O4 Ra1 Re1 (space group I4₁/a) by r2SCAN shifted to the HSE06 gap => RI (long-wavelength limit) 1.96, clamped-ion dielectric permittivity ε(∞) 3.84, n(589 nm) 2.14, Δn (long-wavelength limit) 0.116, birefringence value (Δn) at λ = 589 nm 0.094, lowest photon energy with direct absorption coefficient α_dir ≥ 1 μm⁻¹ 2.18 eV